Task: estimate the vdW-DF2 result for B1 In1 N1 P1 in #12.
Answer: E_form -0.19 eV atom⁻¹